gas-phase reaction Si(NHMe)4 → SiH(NHMe)3 + HN=CH2 by ωB97M(2)//PBE0-D3(BJ) (remark: not checked against measurements) => activation enthalpy at 298 K (one step) 331.9 kJ/mol
homogeneous gas-phase protolytic reaction between AlF<sub>3</sub> and H<sub>2</sub>O<sub>2</sub> producing Al(OOH)F<sub>2</sub> and HF by PW6B95-D3(BJ)//ωB97X-D3(BJ) (remark: the same calculation in ωB97M-V missed its lab check on activation energies; the saddle lies below the separated products) => activation enthalpy at 298 K (from separated reactants, singlet path) -3.8 kJ/mol
gas-phase reaction Mo(N(CH3)2)4 → Mo(CH3NCH2)(N(CH3)2)2 + HN(CH3)2 by RPBE//PBE0-D3(BJ) (remark: the same calculation in ωB97M-V missed its lab check on main-group barriers; the products need a change of spin) => activation enthalpy at 298 K (one step) 165.0 kJ/mol
gas-phase abstraction Ir(acac)(CO)2 + CH3 → Ir(CH3C(O)CHC(CH2)O)(CO)2 + CH4, acac: acetylacetonate by PW6B95-D3(BJ)//ωB97X-D3(BJ) (remark: the same calculation in ωB97M-V missed its lab check on activation energies) => activation enthalpy at 298 K (from separated reactants, doublet path) 27.0 kJ/mol
ligand redistribution In(CH<sub>3</sub>)<sub>3</sub>(g) + SiH<sub>2</sub>I<sub>2</sub>(g) → In(CH<sub>3</sub>)<sub>2</sub>I(g) + SiH<sub>2</sub>ICH<sub>3</sub>(g) by ωB97M-V//ωB97X-D3(BJ) (remark: not checked against measurements) => activation enthalpy at 298 K (from separated reactants, singlet path) 64.3 kJ/mol
gas-phase reaction MoO<sub>2</sub>Cl<sub>2</sub> + SiH<sub>3</sub>N(CH<sub>3</sub>)<sub>2</sub> → MoO<sub>2</sub>(N(CH<sub>3</sub>)<sub>2</sub>)Cl + SiH<sub>3</sub>Cl by PW6B95-D3(BJ)//ωB97X-D3(BJ) (remark: not checked against measurements) => activation enthalpy at 298 K (from separated reactants, singlet path) 15.1 kJ/mol
gas-phase reaction PtCl2(CO)2 + HCOOH → Pt(HCOO)Cl(CO)2 + HCl by PBE0-D3(BJ)//ωB97X-D3(BJ) (remark: the same calculation in ωB97M-V missed its lab check on activation energies) => activation enthalpy at 298 K (from separated reactants, singlet path) 34.1 kJ/mol
the gas-phase reaction Mo(O)HF2 → MoOF + HF by PBE0-D3(BJ)//ωB97M-V (remark: not checked against measurements; the products need a change of spin) => activation enthalpy at 298 K (one step) 223.8 kJ/mol
MoO<sub>2</sub>Cl<sub>2</sub> + SiH<sub>2</sub>Cl<sub>2</sub> → MoO(SiH<sub>2</sub>ClO)Cl<sub>3</sub> (addition, gas phase) by r2SCAN-D4//ωB97X-D3(BJ) (remark: not checked against measurements) => activation enthalpy at 298 K (from separated reactants, singlet path) 63.4 kJ/mol
gas-phase reaction MoO2Br2 + Si(NH2)(OSiH3)3 → MoO(NHSi(OSiH3)3)(OH)Br2, second reactant: a molecular model of an amino group on oxide; surface modeled: silicon oxynitride by PBE0-D3(BJ)//ωB97X-D3(BJ) (remark: not checked against measurements; another of the model's groups binds in the highest saddle, which may lie too low) => activation enthalpy at 298 K (from separated reactants, singlet path) 70.6 kJ/mol
the gas-phase reaction MoCl5 + cyclo[OSiH2OSiH2OSiH2] → Mo(OSiH2OSiH2OSiH2Cl)Cl4, second reactant: a molecular model of a siloxane ring of three Si; surface modeled: silica by PBE0-D3(BJ)//ωB97X-D3(BJ) (remark: not checked against measurements) => activation enthalpy at 298 K (from separated reactants, doublet path) 43.2 kJ/mol
the gas-phase reaction GaH2(OMe) → GaH + MeOH by ωB97M-V//PBE0-D3(BJ) (remark: not checked against measurements) => activation enthalpy at 298 K (one step) 234.4 kJ/mol, Gibbs energy of activation at 298 K and 1 bar (one step) 231 kJ/mol, Gibbs energy of activation at 500 K and 1 bar (one step) 229 kJ/mol, Gibbs energy of activation at 700 K and 1 bar (one step) 227 kJ/mol
gas-phase reaction WF6 + Si(CH3)(OSiH3)3 → W(CH3)F5 + SiF(OSiH3)3, second reactant: a molecular model of a methyl; surface modeled: a low-k organosilicate by PW6B95-D3(BJ)//ωB97X-D3(BJ) (remark: not checked against measurements) => activation enthalpy at 298 K (from separated reactants, singlet path) 202.3 kJ/mol
gas-phase reaction CoCp(CO) + Si(OH)(CH3)(OSiH3)2 → CoH(OSi(CH3)(OSiH3)2)Cp(CO), second reactant: a molecular model of a silanol beside a methyl; surface modeled: a low-k organosilicate by PW6B95-D3(BJ)//ωB97X-D3(BJ) (remark: not checked against measurements) => activation enthalpy at 298 K (from separated reactants, triplet path) 114.1 kJ/mol
the gas-phase reaction TaH5 + H2O → TaH4(OH) + H2 by CCSD(T)//PBE0-D3(BJ) (remark: not checked against measurements; the reactants first form a complex; the barrier from the reactants' complex may be much higher) => activation enthalpy at 298 K (one step, from separated reactants) -45.5 kJ/mol
the gas-phase ligand exchange SiBr4 + Al(CH3)3 → SiBr3CH3 + Al(CH3)2Br by ωB97M-V//ωB97X-D3(BJ) (remark: not checked against measurements) => activation enthalpy at 298 K (from separated reactants, singlet path) 75.3 kJ/mol
gas-phase reaction Si(NEt2)4 + H2S → Si(NEt2)3(SH) + HNEt2 by ωB97M(2)//PBE0-D3(BJ) (remark: not checked against measurements; the barrier from the reactants' complex may be much higher) => activation enthalpy at 298 K (one step, from separated reactants) 177.7 kJ/mol
the gas-phase oxygen transfer Ir(acac)(CO) + N2O → IrO(acac)(CO) + N2, acac: acetylacetonate by ωB97M-V//ωB97X-D3(BJ) (remark: this method missed its lab check on activation energies; strong spin-orbit coupling is left out) => activation enthalpy at 298 K (from separated reactants, triplet path) 61.5 kJ/mol
gas-phase reaction TiCl3(NEt2) → TiCl3(NHEt) + C2H4 by r2SCAN-D4//PBE0-D3(BJ) (remark: not checked against measurements) => activation enthalpy at 298 K (one step) 271.1 kJ/mol
the gas-phase reaction Al(iBu)3 + H2O → Al(iBu)2(OH) + isobutane by CCSD(T)//PBE0-D3(BJ) (remark: not checked against measurements; the reactants first form a complex; the barrier from the reactants' complex may be much higher) => activation enthalpy at 298 K (one step, from separated reactants) -7.5 kJ/mol
gas-phase oxidative addition WCp2 + SiH2Cl2 → WH(SiHCl2)Cp2 by r2SCAN-D4//ωB97X-D3(BJ) (remark: the same calculation in ωB97M-V missed its lab check on activation energies; part of the path wasn't followed, so the barrier may be higher; strong spin-orbit coupling is left out) => activation enthalpy at 298 K (from separated reactants, triplet path) -11.9 kJ/mol
gas-phase reaction MoO2Cl2 + NH3 → MoO2Cl(NH2) + HCl by CCSD(T)//PBE0-D3(BJ) (remark: not checked against measurements; the barrier from the reactants' complex may be much higher) => activation enthalpy at 298 K (one step, from separated reactants) 69.6 kJ/mol
gas-phase reaction SiCl3(CH2CH2CH3) + cyclo[CH2SiH2CH2SiH2] → SiCl2(CH2CH2CH3)(CH2SiH2CH2SiH2Cl), second reactant: a molecular model of a carbosilane ring of two Si; surface modeled: a low-k organosilicate by PW6B95-D3(BJ)//ωB97X-D3(BJ) (remark: not checked against measurements) => activation enthalpy at 298 K (from separated reactants, singlet path) 158.5 kJ/mol
gas-phase reaction Pt(MeCp)(CH3)3 → Pt(CH3)2 + cyclo[C(CH3)CH(CH3)CHCHCH] by ωB97M(2)//PBE0-D3(BJ) (remark: the same calculation in ωB97M-V missed its lab check on main-group barriers) => activation enthalpy at 298 K (one step) 192.0 kJ/mol